Calculated properties

At the DFT-PBEsol level, an antimony substitutional on selenium (Sb_Se) (4-fold site) in Np2Se5 (P42/nmc) (10% Sb) shows an a-axis lattice constant of 5.480 Å, a ⟨d⟩ from the doped site to its 4 NNs of 2.947 Å and a volume change per atom of 2.194 %.

According to HSE03, NiHfGe(110) surface (F-43m) (8.2 Å film) has a calculated minimum direct energy gap of 0.445 eV.

At the DFT-r2SCAN level, La2Ti2SiO9 (C2/m) shows a formation energy of -3.53 eV/atom.

At the r2SCAN+rVV10 level, AgFeZr2F11 (C2/m) shows a max. atomic spin moment ms of 3.579 μ_B.

According to MACE-MPA-0 (machine-learned potential), CdNa2GeO4 (I-4) has a compression modulus of 63 GPa.

At the DFT (LDA) level, the (110) surface of Hf4Ru5Sn (P4/mmm) (9.1 Å film) shows a work function of 4.32 eV.

At the DFT-r2SCAN level, W9V2Nb (Immm) (remark: doubtful: the average over energy may be far from the value at the Fermi level itself, and can even change the other way) shows a DOS within ~0.4 eV of EF of 0.426 states/eV per atom.

According to TM, Ag3Br3Cl2 (Cm) has a DOS within ~0.4 eV of EF of 0.443 states/eV per atom.

At the SevenNet-l3i5 (machine-learned potential) level, BaIr2PdGa4 (R-3m) shows an elastic stiffness constant C44 of 27.04 GPa, a Poisson's ratio from the Hill-averaged bulk and shear moduli of 0.353, a longitudinal wave speed cL in a polycrystal of 3.503 km s⁻¹, a transverse acoustic velocity vT in polycrystalline form of 1.668 km s⁻¹ and a θD from the mean sound velocity of 208.7 K.

Experiment gives Ag2MoO4 (Fd-3m) a formation enthalpy of -840.6 kJ/mol, or -1.245 eV/atom (298.15 K). At the DFT-HSE06 level, cubic silver molybdate shows a formation energy of -1.22 eV/atom.

According to r2SCAN+SOC, a neutral Si vacancy (next to 5 Si, 2 Ta and 3 W) in TaWSi4 (C2/m) (36-atom cell) has a DOS within ~0.4 eV of EF of 0.301 states/eV per atom.

At the DFT-r2SCAN level, Hg2AuAgS2 (P-1) shows a compression modulus of 28 GPa.

At the MACE-MPA-0 (machine-learned potential) level, a lithium substitutional on zinc (Li_Zn) (site 1 of 4) in Zn6SeTe5 (Pmm2) (1 in 12) shows a ΔE_sub of -0.54 eV.

At the optPBE-vdW level, GdPdAl (P-62m) shows a DOS within ~0.2 eV of EF of 0.732 states/eV per atom, a spin polarization near the Fermi level of -6.38 % and a max. atomic spin moment ms of 6.785 μ_B.

At the DFT-PBEsol level, the (001) surface of CaPtGa2 (Cmcm) (13.8 Å film) shows an E_surf of 1.22 J m-2.

According to PBE0, thortveitite-type scandium pyrogermanate has a calculated largest spacing between adjacent energy levels near the Fermi level of 7.080 eV and a calculated HOMO-LUMO energy gap ΔEHL of 7.080 eV.